Crystal  Space group  System  Theory  Result
C8H7ClO2Ru  P-1  -  PBEsol0  calculated smallest valence-to-conduction band gap at the same k-point 4.810 eV
Pb3ZnSSe3  Amm2  at 1.5 GPa  PET-OMat-S (machine-learned potential)  V/N 27.6 Å³ per atom
Mg2AuCu3  R-3m  -  HSE  mean density of states in a window of roughly ±0.2 eV centred on EF 0.322 states/eV per atom
Cs2K2Mg4Sb3As  I4mm  -  GGA-PBEsol  θD^el 187.9 K